Relaxed structures from a DFT study of the reaction O-Cu(hfac)* + H2 → O-CuH* + Hhfac (co-reactant's ligand exchange; following O-H* + Cu(hfac)2 → O-Cu(hfac)* + Hhfac; the grafted Cu is bonded to one O of the surface) on α-cristobalite SiO2(101) with 4.9 single silanols per nm²

They can include metastable forms and reference structures, such as a clean host or a free molecule. Learned potentials proposed many of the starting structures, and made any amorphous part.

A slab (C5CuF6H16O66Si32, net moment 1 μB), relaxed in r2SCAN+rVV10 with the first 40 atoms held:
126
Lattice="12.8567 0 0 -2.0524 12.6918 0 0 0 25" pbc="T T F"
H 7.08 2.814 6
H 3.353 5.987 6
H -0.375 9.16 6
H 8.755 12.333 6
H 1.73 0.184 6.474
H 10.859 3.357 6.474
H 7.132 6.53 6.474
H 3.405 9.703 6.474
O 5.86 1.102 7.332
O 2.133 4.275 7.332
O 11.262 7.448 7.332
O 7.535 10.621 7.332
Si 6.589 2.542 7.355
Si 2.862 5.715 7.355
Si -0.866 8.888 7.355
Si 8.264 12.061 7.355
Si 2.254 0.294 7.843
O 9.266 0.518 7.774
Si 11.383 3.467 7.843
O 5.539 3.691 7.774
Si 7.656 6.64 7.843
O 1.812 6.864 7.774
Si 3.929 9.813 7.843
O 10.942 10.037 7.774
O 0 2.816 7.898
O 9.129 5.989 7.898
O 5.402 9.162 7.898
O 1.675 12.335 7.898
Si 5.232 0.017 8.345
O 2.383 1.84 8.29
Si 1.505 3.19 8.345
O 11.512 5.013 8.29
Si 10.634 6.363 8.345
O 7.785 8.186 8.29
Si 6.907 9.536 8.345
O 4.058 11.358 8.29
O 7.806 2.577 8.414
O 4.078 5.75 8.414
O 0.351 8.923 8.414
O 9.48 12.096 8.414
Si 9.107 1.719 8.854
O 10.408 2.676 8.865
Si 5.379 4.895 8.854
O 6.681 5.848 8.863
Si 1.65 8.065 8.854
O 2.953 9.02 8.863
Si 10.777 11.236 8.852
O -0.775 12.191 8.864
O 5.223 0.628 9.844
O 1.521 3.834 9.821
O 10.656 7.01 9.821
O 6.96 10.184 9.816
O 1.461 7.483 10.349
O 10.55 10.657 10.341
O 8.927 1.155 10.36
O 5.195 4.346 10.363
O 0.086 2.163 11.249
O 9.215 5.339 11.237
O 5.45 8.537 11.197
Si 6.26 9.938 11.237
Si 4.57 0.43 11.309
Si 0.851 3.591 11.263
Si 9.986 6.765 11.261
O 1.698 11.732 11.354
O 5.25 11.162 11.533
O -0.178 4.793 11.591
O 8.954 7.962 11.595
O 3.612 1.683 11.65
Si 9.405 1.363 11.896
Si 5.672 4.579 11.895
Si 1.925 7.712 11.885
Si 11.049 10.846 11.871
O 7.138 3.96 12.148
O 3.404 7.109 12.136
O -0.35 10.196 12.063
O 10.876 0.762 12.153
O -1.671 12.412 12.247
O 9.498 2.925 12.288
O 5.797 6.148 12.268
O 2.037 9.274 12.255
O 5.763 0.427 12.414
Si 12.434 1.11 12.382
O 2.009 3.637 12.387
Si 8.688 4.317 12.386
O 11.144 6.791 12.391
Si 4.943 7.514 12.356
O 7.394 9.946 12.389
Si 1.166 10.633 12.438
Si -0.394 5.92 12.738
Si 8.721 9.084 12.743
Si 5.04 12.254 12.705
O 8.355 0.559 12.836
Si 3.348 2.82 12.779
O 0.882 6.907 12.829
O 9.987 10.083 12.831
O 4.614 3.825 12.855
O -0.177 1.776 13.849
O 8.925 5.015 13.842
O 5.172 8.255 13.798
O 1.287 11.194 13.929
H 5.033 10.506 14.11
O 4.775 11.44 14.108
H 0.728 1.724 14.186
O 2.993 2.175 14.222
H 9.834 4.977 14.172
O -0.75 5.2 14.157
H 6.066 8.175 14.162
O 8.363 8.358 14.157
H -0.332 4.352 14.342
H 8.726 7.479 14.308
H 3.699 1.715 14.701
F 6.893 2.698 14.885
Cu 2.561 11.514 15.129
O 5.03 0.667 15.461
C 6.347 2.497 16.091
C 5.978 1.012 16.226
F 5.253 3.258 16.187
O 3.503 10.864 16.602
F 7.221 2.894 17.02
C 6.696 0.207 17.098
C 4.36 11.54 17.23
F 5.901 9.797 17.549
H 7.478 0.644 17.696
C 5.173 10.696 18.224
F 6.007 11.439 18.96
F 4.357 10.039 19.052

A slab (C5CuF6H18O66Si32, net moment 1 μB), relaxed in r2SCAN+rVV10 with the first 40 atoms held:
128
Lattice="12.8567 0 0 -2.0524 12.6918 0 0 0 25" pbc="T T F"
H 7.08 2.814 6
H 3.353 5.987 6
H -0.375 9.16 6
H 8.755 12.333 6
H 1.73 0.184 6.474
H 10.859 3.357 6.474
H 7.132 6.53 6.474
H 3.405 9.703 6.474
O 5.86 1.102 7.332
O 2.133 4.275 7.332
O 11.262 7.448 7.332
O 7.535 10.621 7.332
Si 6.589 2.542 7.355
Si 2.862 5.715 7.355
Si -0.866 8.888 7.355
Si 8.264 12.061 7.355
Si 2.254 0.294 7.843
O 9.266 0.518 7.774
Si 11.383 3.467 7.843
O 5.539 3.691 7.774
Si 7.656 6.64 7.843
O 1.812 6.864 7.774
Si 3.929 9.813 7.843
O 10.942 10.037 7.774
O 0 2.816 7.898
O 9.129 5.989 7.898
O 5.402 9.162 7.898
O 1.675 12.335 7.898
Si 5.232 0.017 8.345
O 2.383 1.84 8.29
Si 1.505 3.19 8.345
O 11.512 5.013 8.29
Si 10.634 6.363 8.345
O 7.785 8.186 8.29
Si 6.907 9.536 8.345
O 4.058 11.358 8.29
O 7.806 2.577 8.414
O 4.078 5.75 8.414
O 0.351 8.923 8.414
O 9.48 12.096 8.414
Si 9.107 1.719 8.854
O 10.407 2.676 8.864
Si 5.378 4.895 8.854
O 6.681 5.848 8.863
Si 1.65 8.065 8.854
O 2.953 9.02 8.862
Si 10.777 11.236 8.853
O -0.776 12.192 8.864
O 5.225 0.633 9.841
O 1.518 3.836 9.82
O 10.651 7.01 9.822
O 6.959 10.182 9.816
O 1.466 7.484 10.35
O 10.556 10.656 10.342
O 8.927 1.154 10.36
O 5.193 4.344 10.363
O 9.196 5.354 11.243
O 5.437 8.549 11.205
Si 6.252 9.947 11.235
Si 4.56 0.439 11.3
O 0.065 2.182 11.252
Si 0.841 3.605 11.261
Si 9.974 6.775 11.261
O 1.683 11.745 11.337
O 5.246 11.177 11.52
O 3.606 1.697 11.633
O -0.179 4.816 11.583
O 8.949 7.98 11.588
Si 9.396 1.37 11.897
Si 5.66 4.581 11.897
Si 1.92 7.729 11.887
Si 11.046 10.859 11.874
O -0.355 10.215 12.087
O 10.866 0.772 12.167
O 7.125 3.965 12.158
O 3.395 7.126 12.16
O 2.033 9.295 12.239
O -1.68 12.428 12.235
O 9.487 2.934 12.28
O 5.785 6.152 12.261
O 5.749 0.432 12.411
Si 12.424 1.125 12.385
O 1.997 3.646 12.387
Si 8.676 4.324 12.389
O 11.129 6.8 12.394
Si 4.938 7.521 12.363
O 7.383 9.957 12.392
Si 1.167 10.656 12.44
Si -0.401 5.937 12.735
Si 8.714 9.099 12.739
Si 5.027 12.263 12.695
O 8.341 0.568 12.835
Si 3.335 2.822 12.773
O 0.867 6.934 12.83
O 9.976 10.101 12.831
O 4.598 3.831 12.855
O 8.918 5.015 13.848
O 5.189 8.252 13.808
O -0.175 1.784 13.852
O 1.306 11.228 13.923
H 5.074 10.517 14.105
O 4.757 11.433 14.092
H 0.736 1.736 14.177
O 2.971 2.158 14.204
H 9.83 4.981 14.171
O -0.752 5.211 14.152
H 6.091 8.173 14.154
O 8.354 8.367 14.151
H -0.329 4.366 14.337
H 8.73 7.493 14.307
H 3.65 1.64 14.661
F 6.772 2.7 14.865
Cu 2.614 11.403 15.13
H 2.826 8.504 15.226
H 2.091 8.609 15.166
O 4.977 0.601 15.461
C 6.231 2.488 16.071
C 5.915 0.99 16.215
F 5.112 3.211 16.162
O 3.587 10.823 16.608
F 7.089 2.922 16.999
C 6.676 0.223 17.088
C 4.407 11.546 17.232
F 5.993 9.849 17.584
H 7.441 0.7 17.678
C 5.253 10.752 18.239
F 6.077 11.535 18.943
F 4.461 10.102 19.097

A slab (C5CuF6H18O66Si32, net moment 1 μB), relaxed in r2SCAN+rVV10 with the first 40 atoms held:
128
Lattice="12.8567 0 0 -2.0524 12.6918 0 0 0 25" pbc="T T F"
H 7.08 2.814 6
H 3.353 5.987 6
H -0.375 9.16 6
H 8.755 12.333 6
H 1.73 0.184 6.474
H 10.859 3.357 6.474
H 7.132 6.53 6.474
H 3.405 9.703 6.474
O 5.86 1.102 7.332
O 2.133 4.275 7.332
O 11.262 7.448 7.332
O 7.535 10.621 7.332
Si 6.589 2.542 7.355
Si 2.862 5.715 7.355
Si -0.866 8.888 7.355
Si 8.264 12.061 7.355
Si 2.254 0.294 7.843
O 9.266 0.518 7.774
Si 11.383 3.467 7.843
O 5.539 3.691 7.774
Si 7.656 6.64 7.843
O 1.812 6.864 7.774
Si 3.929 9.813 7.843
O 10.942 10.037 7.774
O 0 2.816 7.898
O 9.129 5.989 7.898
O 5.402 9.162 7.898
O 1.675 12.335 7.898
Si 5.232 0.017 8.345
O 2.383 1.84 8.29
Si 1.505 3.19 8.345
O 11.512 5.013 8.29
Si 10.634 6.363 8.345
O 7.785 8.186 8.29
Si 6.907 9.536 8.345
O 4.058 11.358 8.29
O 7.806 2.577 8.414
O 4.078 5.75 8.414
O 0.351 8.923 8.414
O 9.48 12.096 8.414
Si 9.107 1.719 8.855
O 10.407 2.676 8.864
Si 5.378 4.895 8.854
O 6.681 5.848 8.863
Si 1.65 8.065 8.854
O 2.953 9.02 8.862
Si 10.777 11.236 8.853
O -0.776 12.192 8.864
O 5.226 0.633 9.841
O 1.518 3.837 9.82
O 10.652 7.009 9.822
O 6.959 10.183 9.816
O 1.466 7.483 10.349
O 10.557 10.657 10.343
O 8.926 1.154 10.36
O 5.193 4.345 10.363
O 9.2 5.35 11.242
O 5.44 8.545 11.202
Si 6.253 9.945 11.235
Si 4.561 0.438 11.301
O 0.067 2.18 11.251
Si 0.842 3.603 11.261
Si 9.976 6.772 11.261
O 1.685 11.743 11.337
O 5.244 11.172 11.522
O 3.607 1.695 11.634
O -0.179 4.813 11.585
O 8.95 7.976 11.59
Si 9.396 1.368 11.898
Si 5.661 4.581 11.897
Si 1.921 7.728 11.886
Si 11.046 10.859 11.875
O -0.354 10.215 12.088
O 10.866 0.77 12.164
O 7.127 3.965 12.156
O 3.396 7.125 12.158
O 2.033 9.293 12.237
O -1.68 12.427 12.238
O 9.486 2.931 12.283
O 5.786 6.151 12.264
O 5.75 0.43 12.412
Si 12.424 1.124 12.384
O 1.999 3.645 12.386
Si 8.677 4.323 12.39
O 11.132 6.8 12.393
Si 4.939 7.52 12.362
O 7.384 9.955 12.391
Si 1.168 10.655 12.44
Si -0.4 5.935 12.736
Si 8.714 9.096 12.739
Si 5.027 12.259 12.697
O 8.342 0.564 12.836
Si 3.336 2.821 12.772
O 0.869 6.932 12.83
O 9.977 10.098 12.83
O 4.599 3.829 12.855
O 8.919 5.015 13.847
O 5.19 8.254 13.806
O -0.178 1.786 13.851
O 1.31 11.225 13.922
H 5.063 10.509 14.101
O 4.757 11.429 14.094
H 0.732 1.737 14.178
O 2.971 2.158 14.204
H 9.83 4.98 14.172
O -0.751 5.21 14.153
H 6.093 8.176 14.15
O 8.354 8.367 14.152
H -0.33 4.364 14.337
H 8.73 7.494 14.31
H 3.652 1.642 14.661
F 6.784 2.697 14.857
H 2.089 8.681 15.106
Cu 2.615 11.409 15.132
H 2.799 8.51 15.257
O 4.983 0.607 15.453
C 6.235 2.495 16.062
F 5.118 3.223 16.142
C 5.914 1 16.214
O 3.575 10.836 16.621
F 7.09 2.933 16.991
C 6.662 0.237 17.103
C 4.385 11.563 17.255
H 7.418 0.717 17.701
F 5.931 9.841 17.674
C 5.201 10.777 18.293
F 6.032 11.561 18.989
F 4.382 10.167 19.156

A slab (C5CuF6H18O66Si32, net moment 1 μB), relaxed in r2SCAN+rVV10 with the first 40 atoms held:
128
Lattice="12.8567 0 0 -2.0524 12.6918 0 0 0 25" pbc="T T F"
H 7.08 2.814 6
H 3.353 5.987 6
H -0.375 9.16 6
H 8.755 12.333 6
H 1.73 0.184 6.474
H 10.859 3.357 6.474
H 7.132 6.53 6.474
H 3.405 9.703 6.474
O 5.86 1.102 7.332
O 2.133 4.275 7.332
O 11.262 7.448 7.332
O 7.535 10.621 7.332
Si 6.589 2.542 7.355
Si 2.862 5.715 7.355
Si -0.866 8.888 7.355
Si 8.264 12.061 7.355
Si 2.254 0.294 7.843
O 9.266 0.518 7.774
Si 11.383 3.467 7.843
O 5.539 3.691 7.774
Si 7.656 6.64 7.843
O 1.812 6.864 7.774
Si 3.929 9.813 7.843
O 10.942 10.037 7.774
O 0 2.816 7.898
O 9.129 5.989 7.898
O 5.402 9.162 7.898
O 1.675 12.335 7.898
Si 5.232 0.017 8.345
O 2.383 1.84 8.29
Si 1.505 3.19 8.345
O 11.512 5.013 8.29
Si 10.634 6.363 8.345
O 7.785 8.186 8.29
Si 6.907 9.536 8.345
O 4.058 11.358 8.29
O 7.806 2.577 8.414
O 4.078 5.75 8.414
O 0.351 8.923 8.414
O 9.48 12.096 8.414
Si 9.105 1.72 8.851
O 10.407 2.675 8.865
Si 5.377 4.891 8.854
O 6.678 5.849 8.864
Si 1.649 8.066 8.856
O 2.956 9.016 8.864
Si 10.783 11.237 8.856
O -0.777 12.199 8.862
O 5.264 0.685 9.804
O 1.536 3.826 9.827
O 10.645 7.007 9.823
O 6.892 10.173 9.832
O 8.917 1.144 10.352
O 5.191 4.309 10.351
O 1.443 7.508 10.36
O 10.614 10.663 10.357
Si 4.543 0.43 11.217
O 0.019 2.217 11.245
O 1.726 11.7 11.165
Si 0.847 3.609 11.265
O 9.151 5.387 11.251
Si 9.962 6.791 11.263
O 5.459 8.535 11.308
Si 6.243 9.951 11.289
O 3.524 1.641 11.524
O -0.139 4.851 11.568
O 8.967 8.02 11.59
O 5.221 11.161 11.642
Si 9.391 1.388 11.882
Si 5.637 4.518 11.895
Si 1.906 7.734 11.897
Si 11.09 10.9 11.893
O 3.369 7.097 12.144
O 10.848 0.769 12.164
O 9.5 2.956 12.233
O 7.114 3.929 12.167
O -0.296 10.315 12.174
O -1.674 12.478 12.226
O 5.717 0.493 12.336
O 5.738 6.086 12.262
O 2.051 9.296 12.271
Si 12.399 1.153 12.378
O 1.989 3.593 12.414
Si 8.659 4.328 12.383
O 11.122 6.798 12.392
Si 4.913 7.464 12.404
O 7.419 10.001 12.399
Si 1.262 10.717 12.396
Si 3.315 2.711 12.725
Si -0.407 5.942 12.736
Si 8.747 9.137 12.746
Si 4.981 12.354 12.703
O 8.325 0.614 12.836
O 4.58 3.718 12.825
O 10.017 10.132 12.835
O 0.852 6.954 12.855
O -0.217 1.817 13.848
O 1.672 11.461 13.753
O 8.905 4.986 13.852
O 5.088 8.092 13.896
H 3.327 0.981 14.14
O 3.019 1.9 14.104
O -0.777 5.17 14.122
H 0.68 1.728 14.199
H 9.82 4.961 14.167
H 5.994 8.181 14.222
O 8.392 8.422 14.163
O 4.612 11.711 14.191
H -0.37 4.311 14.284
H 8.796 7.572 14.362
H 5.323 11.327 14.719
Cu 2.934 10.64 14.843
H -0.626 11.493 15.071
H -1.333 11.577 15.29
O 1.621 9.36 15.431
F -0.341 7.705 15.665
O 4.243 10.021 16.068
C 1.877 8.387 16.18
F 1.058 6.165 16.289
C 0.69 7.444 16.454
F 6.498 8.586 16.572
C 4.17 8.931 16.708
C 3.083 8.084 16.816
H 3.161 7.183 17.403
C 5.473 8.586 17.438
F 0.291 7.588 17.732
F 5.431 7.389 18.029
F 5.732 9.506 18.377

A slab (C5CuF6H18O66Si32, net moment 1 μB), relaxed in r2SCAN+rVV10 with the first 40 atoms held:
128
Lattice="12.8567 0 0 -2.0524 12.6918 0 0 0 25" pbc="T T F"
H 7.08 2.814 6
H 3.353 5.987 6
H -0.375 9.16 6
H 8.755 12.333 6
H 1.73 0.184 6.474
H 10.859 3.357 6.474
H 7.132 6.53 6.474
H 3.405 9.703 6.474
O 5.86 1.102 7.332
O 2.133 4.275 7.332
O 11.262 7.448 7.332
O 7.535 10.621 7.332
Si 6.589 2.542 7.355
Si 2.862 5.715 7.355
Si -0.866 8.888 7.355
Si 8.264 12.061 7.355
Si 2.254 0.294 7.843
O 9.266 0.518 7.774
Si 11.383 3.467 7.843
O 5.539 3.691 7.774
Si 7.656 6.64 7.843
O 1.812 6.864 7.774
Si 3.929 9.813 7.843
O 10.942 10.037 7.774
O 0 2.816 7.898
O 9.129 5.989 7.898
O 5.402 9.162 7.898
O 1.675 12.335 7.898
Si 5.232 0.017 8.345
O 2.383 1.84 8.29
Si 1.505 3.19 8.345
O 11.512 5.013 8.29
Si 10.634 6.363 8.345
O 7.785 8.186 8.29
Si 6.907 9.536 8.345
O 4.058 11.358 8.29
O 7.806 2.577 8.414
O 4.078 5.75 8.414
O 0.351 8.923 8.414
O 9.48 12.096 8.414
Si 9.107 1.719 8.854
O 10.407 2.676 8.864
Si 5.378 4.895 8.854
O 6.681 5.849 8.863
Si 1.65 8.065 8.854
O 2.953 9.02 8.862
Si 10.777 11.236 8.853
O -0.776 12.192 8.864
O 5.226 0.632 9.841
O 1.517 3.837 9.82
O 10.649 7.01 9.822
O 6.96 10.181 9.816
O 1.466 7.485 10.35
O 10.558 10.656 10.342
O 8.926 1.153 10.359
O 5.194 4.344 10.363
O 9.189 5.36 11.246
O 5.432 8.554 11.207
Si 6.25 9.951 11.234
Si 4.558 0.441 11.3
O 0.059 2.188 11.253
Si 0.838 3.609 11.261
Si 9.971 6.779 11.261
O 1.678 11.749 11.339
O 5.246 11.185 11.512
O 3.607 1.703 11.628
O -0.179 4.823 11.582
O 8.949 7.987 11.588
Si 9.394 1.372 11.896
Si 5.658 4.584 11.898
Si 1.918 7.733 11.887
Si 11.044 10.864 11.874
O -0.358 10.219 12.094
O 10.863 0.774 12.169
O 7.122 3.967 12.164
O 3.392 7.129 12.163
O 2.032 9.299 12.235
O -1.681 12.433 12.23
O 9.485 2.938 12.274
O 5.783 6.156 12.259
O 5.744 0.432 12.414
Si 12.421 1.128 12.385
O 1.994 3.648 12.388
Si 8.673 4.327 12.391
O 11.126 6.805 12.394
Si 4.937 7.524 12.364
O 7.378 9.962 12.393
Si 1.165 10.66 12.443
Si -0.403 5.943 12.735
Si 8.71 9.105 12.739
Si 5.026 12.265 12.691
O 8.337 0.574 12.835
Si 3.332 2.824 12.77
O 0.864 6.941 12.83
O 9.972 10.108 12.831
O 4.592 3.836 12.855
O 5.19 8.252 13.81
O -0.178 1.784 13.853
O 8.92 5.011 13.851
O 1.308 11.229 13.926
H 5.092 10.517 14.098
O 4.761 11.428 14.085
H 0.734 1.738 14.176
O 2.967 2.152 14.198
H 9.833 4.979 14.17
O -0.754 5.217 14.152
H 6.092 8.171 14.155
O 8.35 8.374 14.151
H -0.322 4.378 14.344
H 8.737 7.508 14.317
H 3.637 1.613 14.645
F 6.715 2.698 14.862
H 2.081 8.648 15.142
Cu 2.622 11.364 15.132
H 2.812 8.522 15.216
O 4.966 0.567 15.458
C 6.193 2.469 16.073
C 5.901 0.965 16.21
F 5.065 3.175 16.186
O 3.617 10.791 16.596
F 7.057 2.909 16.993
C 6.678 0.205 17.076
C 4.433 11.526 17.215
F 6.08 9.882 17.525
H 7.437 0.692 17.665
C 5.306 10.739 18.204
F 6.101 11.535 18.926
F 4.542 10.037 19.045
